{"compound": "CsKRb2Mg4P4", "space_group": "I4mm", "system": "+2% biaxial strain in the (100) plane, other dimensions held", "method": "GW (G0W0@r2SCAN)", "theoretical lowest direct bandgap [eV]": 2.475}
{"compound": "As1 Ni3 Zn2", "space_group": "R-3m, #166", "method": "DFT-r2SCAN", "intraband plasma frequency ωp (isotropic average) [eV]": 4.668, "in-plane Drude plasma frequency [eV]": 3.415, "unscreened plasma frequency along c [eV]": 6.485, "orientationally averaged ρλ figure of merit [10⁻¹⁶ Ω m²]": 10.71, "(ρλ)_ab [10⁻¹⁶ Ω m²]": 16.30, "ρλ along the c-axis [10⁻¹⁶ Ω m²]": 6.348}
{"compound": "C3 N3 Ta2 Ti4", "space_group": "P3m1, #156", "method": "MACE-MPA-0 (machine-learned potential)", "V/N [Å³ per atom]": 10}
{"compound": "C1 Cr2 N1 Ti2", "space_group": "Imma, #74", "method": "r2SCAN+rVV10", "V/N [Å³ per atom]": 10}
{"compound": "1T-TiS2", "system": "shear strain of +1.12% between the [11-20] and [1-100] directions", "method": "HSE06+D3(BJ)", "theoretical lowest direct bandgap [eV]": 0.992, "E_strain [meV/atom]": 0.502, "τ_shear [GPa]": 0.799}
{"compound": "Au1 B1 Nb1", "space_group": "P-62m, #189", "method": "DFT (LDA)", "mean density of states in a window of roughly ±0.2 eV centred on EF [states/eV per atom]": 0.712}
{"compound": "trigonal Se", "system": "ε_[1-100] = +1.5%, uniaxial", "method": "r2SCAN+rVV10", "remark": "doubtful: it relaxed to a cell whose proportions differ from the given one's by over 8%", "theoretical band gap Eg [eV]": 1.1, "observed": "unstrained Se (hexagonal (grey, metallic), P3121): band gap 1.79 eV (300 K)"}
{"compound": "Ag1 Cu1 Pd2 Sn8", "space_group": "I4/mmm, #139", "method": "DFT-PBEsol", "formation enthalpy [eV per atom]": -0.2}
{"compound": "Cs1 Mg1 Na1 O2", "space_group": "C2/c, #15", "method": "r2SCAN+D3(BJ)-ATM", "V/N [Å³ per atom]": 17}
{"compound": "Ru1 Ti1 V2", "space_group": "F-43m, #216", "system": "at p = 3 GPa", "method": "DFT-HSE06", "softest optical mode frequency at q = 0 (negative if unstable) [cm⁻¹]": 217.3}
{"compound": "Ag4 Ca1 P2", "space_group": "R-3m, #166", "method": "DFT-HSE06", "V/N [Å³ per atom]": 19}
{"compound": "Hg1 Mg3 O4", "space_group": "Pmmm, #47", "method": "DFT-r2SCAN", "CBM effective mass [m_e]": 0.26}
{"compound": "Ag1 Ca2 Ir2", "space_group": "Immm, #71", "method": "DFT-PBEsol", "V/N [Å³ per atom]": 21}
{"compound": "Gd3 N1 Sc1", "space_group": "Pm-3m, #221", "method": "DFT-r2SCAN", "magnetization M [μB/atom]": 4.9}
{"compound": "rhombohedral Al4C3", "system": "ε_[11-20] = -1.2%, uniaxial", "method": "DFT-r2SCAN", "softest optical mode frequency at q = 0 (negative if unstable) [cm⁻¹]": 178.3, "κl,avg (300 K) [W m-1 K-1]": 29.48, "κL perpendicular to c at 300 K [W m-1 K-1]": 30.60, "c-axis κ_lat at 300 K [W m-1 K-1]": 27.25, "average lattice thermal conductivity of the isotopically pure crystal at 300 K [W m-1 K-1]": 29.54}
{"compound": "Au1 O8 Rb1 Se2", "space_group": "P-1, #2", "method": "DFT (LDA)", "theoretical band gap Eg [eV]": 1.9}